First-principles data

| Formula | Symmetry | Case | Method | Result |
|---|---|---|---|---|
| O2Ru | C2/m | - | TM | density of electronic states g(E) within roughly 0.2 eV on either side of the Fermi level 0.530 states/eV per atom |
| NiYZn3 | P2_1/m | - | HSE12s | density of electronic states g(E) within roughly 0.2 eV on either side of the Fermi level 0.508 states/eV per atom |
| BiPd2 | P-62m | (10-10)-oriented surface, 13.3 Å film | PBEsol | density of electronic states g(E) within roughly 0.2 eV on either side of the Fermi level 0.481 states/eV per atom |
| AlCu4 | I4/m | - | rev-vdW-DF2 | density of electronic states g(E) within roughly 0.2 eV on either side of the Fermi level 0.292 states/eV per atom |
| Hf3In3Zr | P6_3/m | (0001)-oriented surface, 10.0 Å film | r2SCAN | density of electronic states g(E) within roughly 0.2 eV on either side of the Fermi level 0.959 states/eV per atom |
| SiV5 | Cmmm | (100)-oriented surface, 8.1 Å film | optB88-vdW | density of electronic states g(E) within roughly 0.2 eV on either side of the Fermi level 1.011 states/eV per atom |
| ordered LaP0.8As0.2 | Immm | - | PBEsol | density of electronic states g(E) within roughly 0.2 eV on either side of the Fermi level 0.123 states/eV per atom; Hill-averaged shear modulus GH 45.20 GPa; Hill-averaged Young's modulus 113.2 GPa; VRH Poisson's ratio 0.253; longitudinal acoustic velocity (polycrystalline average) 4.992 km/s; speed of sound (shear waves, polycrystal) 2.872 km/s |
| NNiSiSr | P4/nmm | (100)-oriented surface, 5.6 Å film | PBEsol | density of electronic states g(E) within roughly 0.2 eV on either side of the Fermi level 0.415 states/eV per atom |